r2SCANh gives Y2FeCrO6 (P2_1/c) a mean atomic volume of 11 A^3/atom. r²SCAN gives Nd2ScSi2 (P4/mbm) a ρ_calc of 5.35 g/cm³, a decomposition energy ΔEd (compound minus competing phases) of -10 meV/atom and a DOS at EF of 0.59 per eV per atom. r2SCAN, against HSE06's band edges gives Tl on Ge's site in Be2GeSiN4 (I-4) an acceptor ionization energy ΔEA from the valence band edge of 1.22 eV and an ionization energy of the deepest defect level, measured from the nearer band edge of 1.22 eV. r²SCAN gives LiMo3O8 (C2/m) a shear modulus of elasticity of 27 GPa and a Young's modulus of 66 GPa.